formula; functional; remark; result
junction between In0.5625Al0.3125Ga0.125Sb and In0.6875Al0.3125Sb (substrate: In0.5625Ga0.4375Sb(001)); HSE06 + spin-orbit coupling; -; "conduction band step from In0.5625Al0.3125Ga0.125Sb to In0.6875Al0.3125Sb 0.039 eV; valence band step from In0.6875Al0.3125Sb to In0.5625Al0.3125Ga0.125Sb -0.038 eV; theoretical band gap Eg of In0.5625Al0.3125Ga0.125Sb 0.661 eV; theoretical band gap Eg of In0.6875Al0.3125Sb 0.662 eV"
Mo (111)/single-layer GaS; r2SCAN+rVV10; the sheet didn't stay whole; "unrelaxed W_sep 2.810 J/m^2; interlayer distance 1.858 angstrom; WF of the contact 3.983 eV; sheet-induced vacuum level shift 0.612 eV"
KPrS2 (10-14) covered by NiSi (111); r2SCAN+rVV10; this method failed a lab check: work of separation; work of separation per unit area 1.12 J/m^2
amorphous Al0.7Ti0.3O1.65 on AlGaAs2; r2SCAN with hybrid band edges; "a learned potential made the glass; this method failed its lab check"; "electron injection barrier 0.657 eV; hole injection barrier 3.669 eV"